DFT results

| Crystal | Space group | experiment | Theory | Calculated minimum direct band gap [eV] | Mass per unit volume [g cm⁻³] | Decomposition energy (negative if stable) [meV per atom] |
|---|---|---|---|---|---|---|
| BeCl2 | P213, No. 198 | BeCl2 (α' (metastable, orthorhombic body-centred, SiS2 type), Ibam): density = 1.899 g/cm³ | PBE0 | 6.58 | 2.15 | 105 |